Calculated properties

Calculations on a surface Ni atom (bonded to 6 Al and 4 Ni, and to Si of the adsorbate; 0.1 Å below the adsorbate-free surface's top heavy atom) beside intact adsorbed SiH3 on bare NiAl(110) (coverage 1.08 per nm²) with r2SCAN ΔSCF on r2SCAN+rVV10 geometries (remark: its lab check passed, but had no case like this) yield a core-level Ni 2p3/2 binding energy (from the Fermi level, calibrated to one measured line) of 853.14 eV, a core-level Ni 2p3/2 binding-energy shift (relative to the substrate's own line) of 0.26 eV, an initial-state part of the Ni 2p3/2 shift (relative to the substrate's own line) of 0.23 eV and a final-state (screening) part of the Ni 2p3/2 shift (relative to the substrate's own line) of 0.03 eV.